First-principles data

- Ir$_3$Mo$_2$B$_5$ (#44): DFT-r2SCAN elastic shear modulus 190 GPa, modulus of elasticity 473 GPa, negative ratio of transverse to axial strain 0.25, D$_{calc}$ 12.9 g/cm^3, K 309 GPa, A^U 0.11
- CuCd2GaSe4 (I-42m): r²SCAN+rVV10 B$_0$ 62 GPa